Crystal	Case	Method	Remark	Net s spin on the atom (in its PAW sphere) [electrons]
InGaZnO₄ (amorphous, low density, 4.75 g/cm³)	H atom (neighbours Zn at 1.57 Å (which has 3 O); nearest O at 2.65 and 2.70 Å) with the most spin in its sphere at interstitial H (charge 0; as H on metal; nearest metals Zn at 1.6 Å, Ga at 3.5 Å, Ga at 4.1 Å, Ga at 4.2 Å and In at 4.4 Å)	r2SCAN	a learned potential made the glass; this form is never the stable one in HSE06	0.173